Computed values

OH-covered m-HfO2(-111) (terminal hydroxyls: 2.3 nm⁻², bridging hydroxyls: 2.3 nm⁻²), reaction MoO2Cl2 → MoO2Cl* + Cl* at a full inhibitor layer of butanethiol (bound by BuSH + OH* → C4H9S* + H2O; 3.8 per nm²), 1.31 nm² cell, gas at 10 Pa by transition-state theory on r²SCAN+rVV10 (remark: not checked against measurements; from a constrained structure, not a true saddle; in the adsorbed product the ligand only bridges to the surface; the product can fall back, so it assumes a further step that takes 1 s; the top may be a constrained point on the way into the layer; the top of the way in, as none of the reaction's own was located; with estimated vibrations) => log10 of net reaction events per site per second at 250 °C, disregarding competing reactions -1.0, log10 of net reaction events per site per second at 400 °C, disregarding competing reactions -3.7, log10 of net reaction events per site per second at 550 °C, disregarding competing reactions -5.4
bare TiN(100) slab, reaction Mo(CO)6 → Mo(CO)5* + CO* at a full inhibitor layer of pyridine (bound by pyridine → C5H4N* + ½ H2; 4.5 per nm²), less one molecule per cell,, 1.78 nm² cell by optB88-vdW//r²SCAN+rVV10 (remark: not checked against measurements; its electronic state is in doubt) => activation energy from the adsorbed state 1.18 eV
bare Cu(111), reaction [C4H9S]* + Ru(chd)(CO)3 → [C4H9S]Ru(chd)(CO)2* + CO (Ru(chd)(CO)3 = tricarbonyl(1,3-cyclohexadiene)ruthenium) at a full inhibitor layer of butanethiol (bound by BuSH → C4H9S* + ½ H2; 6.1 per nm²), 1.48 nm² cell, gas at 10 Pa by transition-state theory on rev-vdW-DF2//r²SCAN+rVV10 (remark: not checked against measurements; from a constrained structure, not a true saddle; the final products' energy is unknown; with estimated vibrations) => log10 of net reaction events per site per second at 150 °C, disregarding competing reactions -87.7, log10 of net reaction events per site per second at 250 °C, disregarding competing reactions -71.3, log10 of net reaction events per site per second at 350 °C, disregarding competing reactions -60.1
bare Ru(0001) surface, reaction NiCp2 → C10H9Ni* + H* (by C-H scission; NiCp2 = bis(cyclopentadienyl)nickel) at a full inhibitor layer of (dimethylamino)trimethylsilane (bound by SiMe3(NMe2) → SiC5H14N* + ½ H2; 1.9 per nm²), 1.57 nm² cell by optB88-vdW//r²SCAN+rVV10 (remark: not checked against measurements; the inhibitors move aside, over an unknown barrier; the top may be a constrained point on the way into the layer) => apparent activation energy relative to the separated reactants -0.09 eV, ΔE_TS = E_TS(with inhibitor) − E_TS(without inhibitor), best site on each surface 3.14 eV
β-Si3N4(0001) with 6.0 OH and 6.0 NH per nm², carrying the product of Mo(cht)(CO)3 → Mo(cht)(CO)2* + CO, H2 adsorbed, 1.50 nm² cell, gas at 10 Pa by transition-state theory on rev-vdW-DF2//r²SCAN+rVV10 (remark: not checked against measurements; the precursor's own reaction is doubtful; the slab has a lower form) => log10(θ) at adsorption-desorption equilibrium for the intact molecule, 250 °C, reactions ignored -7.6
bare W(110) surface, MoCl5 adsorbed on a full inhibitor layer of pinacolborane (bound by HBpin → BC6H12O2* + ½ H2; 2.7 per nm²), 1.48 nm² cell by transition-state theory on optB88-vdW//r²SCAN+rVV10 (remark: not checked against measurements; each molecule is taken to wait as the bound ion; it binds more strongly between the inhibitors; the adsorbed precursor is ionized, so this holds only at about one per cell; with estimated vibrations) => k_B T² d ln k_des/dT for molecular desorption at 400 °C 1.92 eV, base-10 logarithm of the rate constant for desorption of the intact molecule in s⁻¹ at 250 °C -1.7, base-10 logarithm of the rate constant for desorption of the intact molecule in s⁻¹ at 400 °C 2.5, base-10 logarithm of the rate constant for desorption of the intact molecule in s⁻¹ at 550 °C 5.1
dimerized Si(100)-(2×1) slab bearing one NH2 per dimer along one side of the row and one H per dimer along the other, reaction [C4H9S]* + MoCl5 → Cl* + [C4H9S]MoCl4 at a full inhibitor layer of butanethiol (bound by BuSH + NH2* → C4H9S* + NH3; 3.4 per nm²), less one molecule per cell,, 1.18 nm² cell by r²SCAN+rVV10 (remark: not checked against measurements) => adsorbed-product state energy with respect to the isolated reactants -1.31 eV, reaction energy to the fully separated products, referenced to the separated reactants -0.35 eV
methylated a-SiO2 (SiOCH model) with 2.8 Si-CH3 and 1.4 OH per nm², reaction OH* + Si(nBu)(OH)3 → C4H11O3Si* + H2O (Si(nBu)(OH)3 = butyltrihydroxysilane), 1.45 nm² cell, gas at 10 Pa by transition-state theory on ωB97M-V//r²SCAN+rVV10 (remark: r2SCAN+rVV10 missed its lab check on sticking probabilities; one patch of a glass that a learned potential made; the slab may have a lower form) => log10 of net reaction events per site per second at 150 °C, disregarding competing reactions -8.5, log10 of net reaction events per site per second at 250 °C, disregarding competing reactions -7.6, log10 of net reaction events per site per second at 350 °C, disregarding competing reactions -6.9, log10 of net reaction events per site per second at 450 °C, disregarding competing reactions -6.5
Mo(110)-(2×1)-O (0.5 ML, threefold hollow sites), reaction MoCl5 → MoCl4* + Cl* at a full inhibitor layer of butanethiol (bound by BuSH → C4H9S* + ½ H2; 5.0 per nm²), less one molecule per cell,, 1.82 nm² cell, gas at 10 Pa by transition-state theory on rev-vdW-DF2//r²SCAN+rVV10 (remark: not checked against measurements; an unconfirmed saddle; each molecule is taken to wait as the bound ion; the adsorbed precursor is ionized, so this holds only at about one per cell; the reference layer relaxed to a lower form; with estimated vibrations) => E_a(from adsorbed state, 400 °C) in the Arrhenius rate law 0.35 eV, log10 k_fwd (k_fwd in s⁻¹, adsorbed reactant) at 400 °C 9.8, log₁₀ of the forward reaction rate per surface site (s⁻¹) at 400 °C, back reaction ignored 4.1
bare Co(0001) surface, H2O adsorbed on a full inhibitor layer of acetylacetone (enol) (bound by Hacac → C5H7O2* + ½ H2; 2.7 per nm²), 1.47 nm² cell by transition-state theory on optB88-vdW//r²SCAN+rVV10 (remark: r2SCAN+rVV10 missed its lab check on layers' densities and losses) => k_B T² d ln k_des/dT for molecular desorption at 250 °C 0.24 eV, base-10 logarithm of the rate constant for desorption of the intact molecule in s⁻¹ at 150 °C 11.5, base-10 logarithm of the rate constant for desorption of the intact molecule in s⁻¹ at 250 °C 12.0, base-10 logarithm of the rate constant for desorption of the intact molecule in s⁻¹ at 350 °C 12.4, base-10 logarithm of the rate constant for desorption of the intact molecule in s⁻¹ at 450 °C 12.6